Simulation summary

As measured, MgSe (Fm-3m) has an electronic permittivity of 5.9 (rock salt). With DFT (r2SCAN), we obtain for NaCl-type magnesium selenide an ε_elec from r2SCAN of 5.76.

Calculations on Li5CuO3 (Cccm) with DFT (r2SCAN) yield an ε_elec from r2SCAN of 3.62.

With DFT (r2SCAN), we obtain for MgZnS2 (Pna21) an ε_elec from r2SCAN of 4.49.

With DFT (r2SCAN), we obtain for Ba4Sb2S (I-42d) an ε_elec from r2SCAN of 7.91.